Calculated properties

Calculations on GeSbTi (P4/nmm) with PBEsol+SOC yield a median phonon energy weighted by contribution to the resistivity at 77 K of 15 meV.
With PBEsol+SOC, we obtain for Sb$_{3}$ZnZr$_{5}$ (P6$_{3}$/mcm) a median phonon energy weighted by contribution to the resistivity at 77 K of 14 meV.